| Formula | Symmetry | Theory | Result |
|---|---|---|---|
| C$_8$H$_4$F$_3$N | P2$_1$/c, monoclinic | r2SCAN+rVV10 | density of states effective mass for electrons 13 m₀; N$_c$ at 300 K 1.2e+21 cm^-3; energy separation between the two lowest conduction bands 0.00 eV; m$_h$* 3.5 m₀; density of states effective mass of holes 7.8 m₀; 300 K effective density of valence-band states N$_V$ 5.4e+20 cm^-3 |
| V$_3$SiS$_6$ | P6$_3$/mcm, hexagonal | r²SCAN | density of states effective mass for electrons 2.3 m₀; N$_c$ at 300 K 8.8e+19 cm^-3; E(next same-spin CB) − E(lowest CB) 0.32 eV; m$_h$* 2.4 m₀; density of states effective mass of holes 7.5 m₀; 300 K effective density of valence-band states N$_V$ 5.1e+20 cm^-3 |
| sodium bromide NaBr$_{11}$ | P$\bar{1}$, triclinic | r2SCAN+rVV10 | density of states effective mass for electrons 1.9 m₀; N$_c$ at 300 K 6.6e+19 cm^-3; energy separation between the two lowest conduction bands 0.27 eV; m$_h$* 2.3 m₀; density of states effective mass of holes 3.3 m₀; 300 K effective density of valence-band states N$_V$ 1.5e+20 cm^-3 |
| CuZnPtO4 | Imma | r²SCAN | density of states effective mass for electrons 1.4 m₀; N$_c$ at 300 K 4.2e+19 cm^-3; E(next same-spin CB) − E(lowest CB) 0.02 eV; m$_h$* 5.3 m₀; density of states effective mass of holes 6.3 m₀; 300 K effective density of valence-band states N$_V$ 4e+20 cm^-3 |
| barium manganese nitride Ba$_4$MnN$_4$ | P$\bar{1}$, triclinic | r²SCAN | density of states effective mass for electrons 1.7 m₀; N$_c$ at 300 K 5.7e+19 cm^-3; E(next same-spin CB) − E(lowest CB) 0.07 eV; m$_h$* 2.7 m₀; density of states effective mass of holes 3.3 m₀; 300 K effective density of valence-band states N$_V$ 1.5e+20 cm^-3 |
| rubidium lanthanum protactinium sulfide Rb$_2$La$_2$PaS$_6$ | C2/m, monoclinic | r2SCAN+rVV10 | density of states effective mass for electrons 3.7 m₀; N$_c$ at 300 K 1.8e+20 cm^-3; E(next same-spin CB) − E(lowest CB) 0.00 eV; opposite-spin CB edge relative to the overall CB minimum 0.08 eV; density of states effective mass of holes 10 m₀; 300 K effective density of valence-band states N$_V$ 8.2e+20 cm^-3 |
| SiAs4Te7 | P-3m1 | r2SCAN+rVV10 | density of states effective mass for electrons 0.87 m₀; N$_c$ at 300 K 2e+19 cm^-3; energy separation between the two lowest conduction bands 0.00 eV; m$_h$* 0.23 m₀; density of states effective mass of holes 1.5 m₀; 300 K effective density of valence-band states N$_V$ 4.4e+19 cm^-3 |
| double perovskite lead manganese tungstate | Pnma, orthorhombic | r2SCAN+U | density of states effective mass for electrons 4.4 m₀; N$_c$ at 300 K 2.3e+20 cm^-3; E(next same-spin CB) − E(lowest CB) 0.03 eV; m$_h$* 6.8 m₀; density of states effective mass of holes 10 m₀; 300 K effective density of valence-band states N$_V$ 8.1e+20 cm^-3 |